DFT results

Within r2SCAN meta-GGA, fluorine substituting for oxygen in amorphous InGaZnO₄ (original O-site coordination: Ga, Zn and In at 1.84, 1.96 and 2.19 Å, respectively) (remark: a learned potential made the glass; not checked against measurements; one site in one model; in a larger cell the conduction band may take its electrons) is found to have a transition level (+/−) below E_c of -1.37 eV.

F on O's site in amorphous In-Ga-Zn oxide (In:Ga:Zn = 1:3:6) (at an O site originally bonded to Zn at 1.97 Å, Zn at 1.97 Å, Zn at 1.98 Å, Zn at 2.07 Å) was studied in r2SCAN meta-GGA (remark: a learned potential made the glass; not checked against measurements; one site in one model; in a larger cell the conduction band may take its electrons; the ion has left its site, so it's more like an interstitial near a neutral vacancy), where its transition level (+/−) below E_c equals -0.58 eV.

Within HSE06 (relaxed in HSE06), fluorine incorporated in place of oxygen in an amorphous oxide of In, Ga and Zn in the atomic ratio 5:1:3 (O site, d(O–Zn) = 1.90, 2.10 Å and d(O–In) = 2.11, 2.15 Å in the pristine structure) (remark: a learned potential made the glass; not checked against measurements; one site in one model) is found to have a transition level (+/−) below E_c of -1.37 eV.

interstitial H in amorphous In-Ga-Zn oxide (In:Ga:Zn = 5:1:6) (162-atom sample no. 6) was studied in HISS (remark: a learned potential made the glass; not checked against measurements), where its charge transition level ε(+1/-1) below the CBM using the lowest-energy site of each charge state (-1 state restricted to the hydride) equals -0.58 eV and its E_C − ε(+1/-1) with each charge state at its lowest-energy site equals -0.47 eV.

interstitial O₂ in a-InGaZnO with In:Ga:Zn = 4:2:3 (site: beside a void, form at q = 0: triplet O₂, metal bonds: none on either O) was studied in HSE06 (relaxed in HSE06) (remark: a learned potential made the glass; not checked against measurements, and a related check on crystals missed; one site in one model), where its transition level (0/2−) below E_c equals 0.78 eV, its acceptor level (0/−) below E_c equals 1.04 eV and its double acceptor level (−/2−) below E_c equals 0.52 eV.

O-site N in amorphous In-Zn mixed oxide ([In]:[Zn] = 2:1) (O site originally coordinated by Zn (2.09 Å) and three In (2.15, 2.17 and 2.21 Å)) was studied in HISS (remark: a learned potential made the glass; not checked against measurements, and a related check on crystals missed; a single hole may be bound too weakly; one site in one model), where its donor level (+/0) below E_c equals 0.38 eV, its acceptor level (0/−) below E_c equals 0.75 eV, its donor level (+/0) above E_v equals 2.31 eV and its acceptor level (0/−) above E_v equals 1.94 eV.

Within r2SCAN+rVV10+SOC, C on B's site beside P on N's site in free-standing monolayer h-BN (remark: the conduction band edge is a weakly bound state; such values missed their lab check) is found to have a donor level (+/0) below E_c of 3.26 eV and an acceptor level (0/−) below E_c of 0.20 eV.

Within HISS, oxygen vacancy in amorphous In–Ga–O (In:Ga = 1:5) (realization no. 1 of the 180-atom cell) (remark: a learned potential made the glass; not checked against measurements) is found to have an E_C − ε(+2/0) with each charge state at its lowest-energy site of 0.27 eV.

Within HSE06 hybrid DFT, oxygen vacancy in amorphous In–Ga–O (In:Ga = 3:1) (4 In in the first coordination shell of the O site, averaged over 6 sites) (remark: a learned potential made the glass; not checked against measurements; the RPA puts such levels lower in energy; leaves out sites that trap nothing; some of its traps are shallow in r2SCAN, and may ionise in a larger cell) is found to have an E_c − E(+2/0), both charge states taken after any downhill hop of -0.31 eV.

the V_O+H complex in a-InZnO with In:Zn = 1:2 (mean of the values at the individual sites) was studied in HISS (remark: a learned potential made the glass; not checked against measurements; some of its traps are shallow in r2SCAN, and may ionise in a larger cell), where its transition level (+/−) below E_c equals -0.72 eV and its E_c − E(+1/-1), both charge states taken after any downhill hop equals -0.76 eV.

fluorine incorporated in place of oxygen in an amorphous oxide of In, Ga and Zn in the atomic ratio 2:1:1 (in place of an O atom that was bonded to four In atoms at 2.10, 2.17, 2.19 and 2.38 Å) was studied in r2SCAN meta-GGA (remark: a learned potential made the glass; not checked against measurements; one site in one model; in a larger cell the conduction band may take its electrons; the ion has left its site, so it's more like an interstitial near a neutral vacancy), where its transition level (+/−) below E_c equals -0.86 eV.

Within r2SCAN meta-GGA, self-trapped holes (a peroxide at charge +2) in amorphous In2O3 (on atoms within a few Å of an O site at the top of the valence band, originally bonded to In at 2.06 Å, In at 2.12 Å, In at 2.35 Å) (remark: a learned potential made the glass; not checked against measurements, and a related check on crystals missed; one site in one model) is found to have a transition level (2+/0) below E_c of 0.70 eV and a transition level (2+/0) above E_v of 0.39 eV.

Within DD-PBE0, oxygen interstitial defect in amorphous In-Ga-Zn oxide of metal composition In:Ga:Zn = 2:1:3 (at a site where it rests at charge 0 as a peroxide ion, with O bonded to Ga at 1.91 Å, In at 2.38 Å, and O bonded to Zn at 2.01 Å, Zn at 2.02 Å, Zn at 2.15 Å) (remark: a learned potential made the glass; not checked against measurements, and a related check on crystals missed; one site in one model; includes a lasting rearrangement of the glass) is found to have a transition level (0/2−) below E_c of 1.12 eV and a transition level (0/2−) above E_v of 1.78 eV.

Within HSE06 (relaxed in HSE06), O-site N in amorphous In-Zn mixed oxide ([In]:[Zn] = 1:5) (mean of the values at the individual sites) (remark: a learned potential made the glass; not checked against measurements, and a related check on crystals missed) is found to have a donor level (+/0) below E_c of 0.44 eV, an acceptor level (0/−) below E_c of 0.71 eV, a transition level (+/−) above E_v of 1.47 eV, a donor level (+/0) above E_v of 1.65 eV and an acceptor level (0/−) above E_v of 1.37 eV.

Within HISS, F on O's site in amorphous In-Ga-Zn oxide (In:Ga:Zn = 2:2:1) (at an O site originally bonded to In at 2.04 Å, In at 2.06 Å, In at 2.07 Å) (remark: a learned potential made the glass; not checked against measurements; one site in one model) is found to have a transition level (+/−) below E_c of -0.34 eV.

STHs (O-O peroxide defect, q = +2) in a-In-Zn-O (In/Zn = 1/1) (residing within a few Å of an O atom with states at the top of the valence band, original first shell: 2 Zn at 1.91 and 1.95 Å, 1 In at 2.09 Å) was studied in HISS (remark: a learned potential made the glass; not checked against measurements, and a related check on crystals missed; one site in one model), where its transition level (2+/0) below E_c equals 1.83 eV and its transition level (2+/0) above E_v equals 1.06 eV.